DFT results

tetragonal MnCoRu4Sb2 (#123) (periodic 1/1 multilayer) was studied in DFT-PBEsol, where its magnetic moment equals 0.73 μB per atom.

Within DFT-HSE06, monoclinic Sc2SeSF2 (#11) (periodic 2/2 multilayer) (remark: doubtful) is found to have a hole mass (harmonic mean over directions) of 0.456 m_e.

orthorhombic VWO4 (#31) (periodic 2/2 multilayer) was studied in PBEsol+DMFT, where its largest lasting moment of a d shell in the paramagnet equals 1.862 μB and its largest instantaneous moment of a d shell equals 2.181 μB.

hexagonal La2CoNi (#187) (periodic 2/2 multilayer) was studied in MVS, where its density of states within about 0.4 eV of the Fermi level equals 0.832 states/eV per atom.